{"formula": "Rb3P6N11", "sg": "P4132", "xc": "DFT (r2SCAN)", "electron Frohlich coupling": 2.59, "electron polaron binding [meV]": 136, "electron polaron mass [m_e]": 1.0, "hole Frohlich coupling": 4.32, "hole polaron binding [meV]": 233, "hole polaron mass [m_e]": 4.9}